First-principles data

With PBE+D3, we obtain for rhombohedral Na2Li4InSb [R-3m, no. 166] a density of states within about 0.4 eV of the Fermi level of 0.322 states/eV per atom.

Calculations on AgCuO4 [Imma] with PBEsol yield a density of states within about 0.4 eV of the Fermi level of 0.667 states/eV per atom.

Calculations on a Se_Te center (next to 1 La and 4 Lu) in a sheet of LuLaTe6 (8.33% Se-doped, at an in-plane biaxial strain of +2.4%) with PBEsol yield a density of states within about 0.4 eV of the Fermi level of 0.295 states/eV per atom.

Calculations on Ga substituting for B in Mo4FeCoB4 [P4/m] (25% Ga) with PBE+D2 yield a density of states within about 0.4 eV of the Fermi level of 0.697 states/eV per atom, a spin polarisation near the Fermi level of -9.75 %, a net spin moment of the cell of 2.124 μB and a largest spin moment on one atom of 1.990 μB.

Calculations on an Au_Ni center in monoclinic CoPt2NiSi4 [Pm, no. 6] (substitution level 1/4) with r2SCAN yield a density of states within about 0.4 eV of the Fermi level of 0.284 states/eV per atom.

With LDA, we obtain for monoclinic Pt3Pd2 [C2/m, no. 12] (remark: doubtful) a density of states within about 0.4 eV of the Fermi level of 1.519 states/eV per atom.

Calculations on orthorhombic Ni2TaCo6Al3 [Pmm2, no. 25] with PBEsol yield a density of states within about 0.4 eV of the Fermi level of 0.822 states/eV per atom, a spin polarisation near the Fermi level of -25.65 % and a largest spin moment on one atom of 1.405 μB.

With PBE+D3(BJ), we obtain for a neutral V_S center (site 1 of 4) in orthorhombic NbWMo2S8 [Pmm2, no. 25] (supercell of 24 atoms) a density of states within about 0.4 eV of the Fermi level of 0.325 states/eV per atom.

Calculations on a neutral O_i center in orthorhombic CoNiB [Ima2, no. 46] (supercell of 24 atoms) with r2SCAN yield a density of states within about 0.4 eV of the Fermi level of 0.648 states/eV per atom, a spin polarisation near the Fermi level of -29.02 %, a net spin moment of the cell of 7.277 μB and a largest spin moment on one atom of 1.105 μB.

With PBEsol, we obtain for a Mn_Pt center in monoclinic Fe3Pt2Pd3Ni4 [P2/m, no. 10] (substitution level 1/4) a density of states within about 0.4 eV of the Fermi level of 0.917 states/eV per atom, a spin polarisation near the Fermi level of -45.69 %, a net spin moment of the cell of 30.23 μB and a largest spin moment on one atom of 3.212 μB.

Calculations on trigonal NbMoSe3Te [P3m1, no. 156] with r²SCAN+rVV10 (remark: doubtful: the average over energy may be far from the value at the Fermi level itself, and can even change the other way) yield a density of states within about 0.4 eV of the Fermi level of 0.415 states/eV per atom.

Calculations on monoclinic Y5Ru2 [C2/c, no. 15] with PBEsol yield a density of states within about 0.4 eV of the Fermi level of 0.805 states/eV per atom.

Calculations on a neutral Sr_Ba center in cubic BaSrZrNbO6 [F-43m, no. 216] (supercell of 40 atoms) with PBE (remark: doubtful) yield a density of states within about 0.4 eV of the Fermi level of 0.195 states/eV per atom.

With LDA, we obtain for HfZrSeTe3 [P3m1] a density of states within about 0.4 eV of the Fermi level of 0.305 states/eV per atom.

Calculations on hexagonal Cu6AlBi [P-6m2, no. 187] with PBEsol yield a density of states within about 0.4 eV of the Fermi level of 0.315 states/eV per atom.

With r2SCAN, we obtain for orthorhombic PtPdSi2 [Pmn2_1, no. 31] a density of states within about 0.4 eV of the Fermi level of 0.248 states/eV per atom.

Calculations on Heusler Ni2MnSn [Fm-3m] with WC yield a density of states within about 0.4 eV of the Fermi level of 0.656 states/eV per atom, a spin polarisation near the Fermi level of -25.97 % and a largest spin moment on one atom of 3.427 μB.

With r2SCAN, we obtain for a B_C center in orthorhombic Nb3AlCN3 [Pmm2, no. 25] (substitution level 1/4) a density of states within about 0.4 eV of the Fermi level of 0.305 states/eV per atom.

With PBEsol, we obtain for a P_S center in cubic NiCo2S4 [Fd-3m, no. 227] (x_P = 12.5%) a density of states within about 0.4 eV of the Fermi level of 0.557 states/eV per atom.

Calculations on hexagonal Na9CdAg17 [P-62m, no. 189] with LDA yield a density of states within about 0.4 eV of the Fermi level of 0.266 states/eV per atom.

Calculations on Ni substituting for Pt (site 3 of 3) in Pt3PdSi4 [Pm] (under +1% of biaxial strain in the (010) plane (on the ordered crystal's own axes), 16.7% Ni) with PBEsol+SOC yield a density of states within about 0.4 eV of the Fermi level of 0.279 states/eV per atom.

Calculations on a Ge_Ga center in rhombohedral GaBSb2 [R3m, no. 160] (x_Ge = 14.3%) with PBEsol (remark: doubtful) yield a density of states within about 0.4 eV of the Fermi level of 0.169 states/eV per atom.

Calculations on a Sb_Ge center (next to 3 Si and 1 Sn) in trigonal SnSi2Ge3 [P3m1, no. 156] (x_Sb = 16.7%) with PBEsol yield a density of states within about 0.4 eV of the Fermi level of 0.283 states/eV per atom.

With PBE, we obtain for WMoB4 [R3m] a density of states within about 0.4 eV of the Fermi level of 0.282 states/eV per atom.